LaTa4N4 in I4/m | r2SCAN meta-GGA | cell volume per atom 13.1 A^3/atom
Ga2GeTe4 in No. 164 | r2SCAN+rVV10 | cell volume per atom 30.9 A^3/atom
Ti4CrGa3 in I4/mcm | r2SCAN meta-GGA | cell volume per atom 15.8 A^3/atom
Hf3TiN5 in P-1 | r2SCAN meta-GGA | cell volume per atom 12.1 A^3/atom